Calculated properties

Br4SnSr [P2/m, No. 10] / r2SCAN+rVV10 shifted to the HSE06 gap / static index of refraction (electronic only) 2.02 / high-frequency relative permittivity 4.10 / n(589 nm) 2.11 / optical birefringence (λ → ∞) 0.086 / birefringence at 589 nm 0.096 / Abbe number V_d 15
Ba2O7SrZr2 [I4/mmm, No. 139] / r2SCAN shifted to the HSE06 gap / static index of refraction (electronic only) 1.98 / high-frequency relative permittivity 3.91 / n(589 nm) 2.01 / optical birefringence (λ → ∞) 0.029 / birefringence at 589 nm 0.032 / Abbe number V_d 37
AcLaS4 [Cm, No. 8] / r2SCAN+rVV10 shifted to the HSE06 gap / static index of refraction (electronic only) 2.43 / high-frequency relative permittivity 5.93 / n(589 nm) 2.57 / optical birefringence (λ → ∞) 0.329 / birefringence at 589 nm 0.418 / Abbe number V_d 14
C10H13BiI2O2 [C2/c, No. 15] / r2SCAN shifted to the HSE06 gap with spin–orbit coupling / static index of refraction (electronic only) 1.97 / high-frequency relative permittivity 3.89 / n(589 nm) 2.10 / optical birefringence (λ → ∞) 0.269 / birefringence at 589 nm 0.422 / Abbe number V_d 8.2
CaCl6CrTl [P-31c, No. 163] / r2SCAN+U+rVV10 shifted to the HSE06 gap / static index of refraction (electronic only) 1.85 / high-frequency relative permittivity 3.41 / n(589 nm) 1.91 / optical birefringence (λ → ∞) 0.006 / birefringence at 589 nm 0.011 / Abbe number V_d 17
Se5Sr6 [C2/m, No. 12] / r2SCAN+rVV10 shifted to the HSE06 gap / static index of refraction (electronic only) 2.53 / high-frequency relative permittivity 6.42 / n(589 nm) 2.14 / optical birefringence (λ → ∞) 0.015 / birefringence at 589 nm 0.352 / direct-transition absorption onset at α = 1 × 10⁴ cm⁻¹ 0.92 eV
Mg4MnSeTe4 [I-4, No. 82] / r2SCAN+rVV10 shifted to the HSE06 gap / static index of refraction (electronic only) 2.26 / high-frequency relative permittivity 5.12 / n(589 nm) 2.39 / optical birefringence (λ → ∞) 0.002 / birefringence at 589 nm 0.004 / Abbe number V_d 13
Co2Fe3MnO24P6 [R3, No. 146] / r2SCAN+U shifted to the HSE06 gap / static index of refraction (electronic only) 2.00 / high-frequency relative permittivity 3.99 / n(589 nm) 1.97 / optical birefringence (λ → ∞) 0.051 / birefringence at 589 nm 0.270 / direct-transition absorption onset at α = 1 × 10⁴ cm⁻¹ 1.69 eV
C14H28N4O18S2V2 [P-1, No. 2] / r2SCAN+rVV10 shifted to the HSE06 gap / static index of refraction (electronic only) 1.64 / high-frequency relative permittivity 2.68 / n(589 nm) 1.65 / optical birefringence (λ → ∞) 0.086 / birefringence at 589 nm 0.092 / Abbe number V_d 53
LuO3Y [P6_3/mmc, No. 194] / r2SCAN shifted to the HSE06 gap / static index of refraction (electronic only) 1.91 / high-frequency relative permittivity 3.64 / n(589 nm) 1.94 / optical birefringence (λ → ∞) 0.060 / birefringence at 589 nm 0.064 / Abbe number V_d 45
BaCd2K2Te4 [C2/m, No. 12] / r2SCAN+rVV10 shifted to the HSE06 gap / static index of refraction (electronic only) 2.40 / high-frequency relative permittivity 5.76 / n(589 nm) 2.71 / optical birefringence (λ → ∞) 0.092 / birefringence at 589 nm 0.223 / direct-transition absorption onset at α = 1 × 10⁴ cm⁻¹ 2.19 eV
Nb9O21(PO4) [C2] / r2SCAN shifted to the HSE06 gap / static index of refraction (electronic only) 2.15 / high-frequency relative permittivity 4.61 / n(589 nm) 2.22 / optical birefringence (λ → ∞) 0.033 / birefringence at 589 nm 0.035 / Abbe number V_d 22
Br8IrZn2 [C2/m, No. 12] / r2SCAN+rVV10 shifted to the HSE06 gap / static index of refraction (electronic only) 2.55 / high-frequency relative permittivity 6.52 / n(589 nm) 1.63 / optical birefringence (λ → ∞) 0.480 / birefringence at 589 nm 1.128 / direct-transition absorption onset at α = 1 × 10⁴ cm⁻¹ 1.10 eV
Cl6Cs2GeMn [Fm-3m, No. 225] / r2SCAN+U+rVV10 shifted to the HSE06 gap / static index of refraction (electronic only) 1.95 / high-frequency relative permittivity 3.79 / n(589 nm) 2.02 / Abbe number V_d 18 / direct-transition absorption onset at α = 1 × 10⁴ cm⁻¹ 3.75 eV / theoretical energy difference ΔE (absorption onset minus band gap) 0.28 eV
As2N2Th3 [C2/m, No. 12] / r2SCAN shifted to the HSE06 gap / static index of refraction (electronic only) 3.43 / high-frequency relative permittivity 11.8 / n(589 nm) 3.92 / optical birefringence (λ → ∞) 0.389 / birefringence at 589 nm 0.650 / direct-transition absorption onset at α = 1 × 10⁴ cm⁻¹ 1.37 eV
BaSrSiO4 [P21/m] / r2SCAN shifted to the HSE06 gap / static index of refraction (electronic only) 1.73 / high-frequency relative permittivity 2.98 / n(589 nm) 1.75 / optical birefringence (λ → ∞) 0.029 / birefringence at 589 nm 0.030 / Abbe number V_d 56
CsI6LaSn [P312, No. 149] / r2SCAN+rVV10 shifted to the HSE06 gap / static index of refraction (electronic only) 2.04 / high-frequency relative permittivity 4.15 / n(589 nm) 2.15 / optical birefringence (λ → ∞) 0.038 / birefringence at 589 nm 0.064 / Abbe number V_d 11
La6Sb4O12Se3 [Fd-3m] / r2SCAN shifted to the HSE06 gap / static index of refraction (electronic only) 2.48 / high-frequency relative permittivity 6.17 / n(589 nm) 2.79 / direct-transition absorption onset at α = 1 × 10⁴ cm⁻¹ 1.95 eV / theoretical energy difference ΔE (absorption onset minus band gap) 0.19 eV / direct-transition absorption onset at α = 10 × 10⁴ cm⁻¹ 2.83 eV
Li5Mn2Ni3O10 [P-1, No. 2] / r2SCAN+U shifted to the HSE06 gap / static index of refraction (electronic only) 2.67 / high-frequency relative permittivity 7.13 / optical birefringence (λ → ∞) 0.975 / birefringence at 589 nm 1.716 / direct-transition absorption onset at α = 1 × 10⁴ cm⁻¹ 1.67 eV / theoretical energy difference ΔE (absorption onset minus band gap) 0.02 eV
Ba(NH3)2S2 [P-1] / r2SCAN+rVV10 shifted to the HSE06 gap / static index of refraction (electronic only) 1.90 / high-frequency relative permittivity 3.63 / n(589 nm) 1.96 / optical birefringence (λ → ∞) 0.145 / birefringence at 589 nm 0.158 / Abbe number V_d 24
AlSeCl [C2/m] / r2SCAN+rVV10 shifted to the HSE06 gap / static index of refraction (electronic only) 1.99 / high-frequency relative permittivity 3.98 / n(589 nm) 2.05 / optical birefringence (λ → ∞) 0.085 / birefringence at 589 nm 0.103 / Abbe number V_d 26
potassium tetrafluoropalladate(II) [C2/m, No. 12] / r2SCAN shifted to the HSE06 gap / static index of refraction (electronic only) 1.53 / high-frequency relative permittivity 2.33 / n(589 nm) 1.54 / optical birefringence (λ → ∞) 0.083 / birefringence at 589 nm 0.089 / Abbe number V_d 52
lead telluride [P6_3/mmc, No. 194] / r2SCAN+rVV10 shifted to the HSE06 gap / static index of refraction (electronic only) 3.55 / high-frequency relative permittivity 12.6 / n(589 nm) 5.84 / optical birefringence (λ → ∞) 0.996 / birefringence at 589 nm 3.580 / direct-transition absorption onset at α = 1 × 10⁴ cm⁻¹ 1.53 eV [measured: PbTe (Fm-3m): refractive index = 5.63 (high-frequency optical limit); PbTe (NaCl type, Fm-3m): electronic permittivity = 32.8 (300 K)]
Br4MnSr [Cccm, No. 66] / r2SCAN+U+rVV10 shifted to the HSE06 gap / static index of refraction (electronic only) 1.76 / high-frequency relative permittivity 3.11 / n(589 nm) 1.80 / optical birefringence (λ → ∞) 0.011 / birefringence at 589 nm 0.013 / Abbe number V_d 32
C8H12Ag2FeN4O2S2 [P2_1/c, No. 14] / r2SCAN+rVV10 shifted to the HSE06 gap / static index of refraction (electronic only) 1.84 / high-frequency relative permittivity 3.38 / n(589 nm) 1.90 / optical birefringence (λ → ∞) 0.186 / birefringence at 589 nm 0.214 / Abbe number V_d 18
ZnAuF5 [P-1] / r2SCAN shifted to the HSE06 gap / static index of refraction (electronic only) 1.68 / high-frequency relative permittivity 2.83 / n(589 nm) 1.72 / optical birefringence (λ → ∞) 0.270 / birefringence at 589 nm 0.304 / Abbe number V_d 26
C4H8N16O2 [P-1, No. 2] / r2SCAN+rVV10 shifted to the HSE06 gap / static index of refraction (electronic only) 1.95 / high-frequency relative permittivity 3.79 / n(589 nm) 2.25 / optical birefringence (λ → ∞) 0.728 / birefringence at 589 nm 1.369 / direct-transition absorption onset at α = 1 × 10⁴ cm⁻¹ 2.52 eV
C6H8BrNO [P2_1/c, No. 14] / r2SCAN+rVV10 shifted to the HSE06 gap / static index of refraction (electronic only) 1.74 / high-frequency relative permittivity 3.02 / n(589 nm) 1.78 / optical birefringence (λ → ∞) 0.208 / birefringence at 589 nm 0.230 / Abbe number V_d 26
Ag7S6Ta [Pc, No. 7] / r2SCAN shifted to the HSE06 gap / static index of refraction (electronic only) 2.74 / high-frequency relative permittivity 7.48 / n(589 nm) 3.12 / optical birefringence (λ → ∞) 0.089 / birefringence at 589 nm 0.158 / direct-transition absorption onset at α = 1 × 10⁴ cm⁻¹ 1.93 eV
C7H4FO5PZn2 [P2_1/c, No. 14] / r2SCAN+rVV10 shifted to the HSE06 gap / static index of refraction (electronic only) 1.74 / high-frequency relative permittivity 3.03 / n(589 nm) 1.78 / optical birefringence (λ → ∞) 0.297 / birefringence at 589 nm 0.343 / Abbe number V_d 24
BaI2·2H2O [C2/c, No. 15] / r2SCAN shifted to the HSE06 gap / static index of refraction (electronic only) 1.88 / high-frequency relative permittivity 3.54 / n(589 nm) 1.93 / optical birefringence (λ → ∞) 0.040 / birefringence at 589 nm 0.041 / Abbe number V_d 26
CdMg5S6 [C2/m, No. 12] / r2SCAN shifted to the HSE06 gap / static index of refraction (electronic only) 2.30 / high-frequency relative permittivity 5.28 / n(589 nm) 2.38 / optical birefringence (λ → ∞) 0.003 / birefringence at 589 nm 0.004 / Abbe number V_d 22